Calculated properties

LaThOF5 (P-6m2, #187), element: F, temperature: 400, vacancies: 2 by PET-MAD, by classical dynamics (remark: an upper limit) -> log10 of the F tracer diffusion coefficient (or its upper bound) at 400 K with 2% F vacancies, from MD with a universal interatomic potential -7.36 cm²/s, log₁₀ σ_F (ionic, 400 K, 2% of F sites vacant, universal-potential MD, value or upper limit) -2.03 S/cm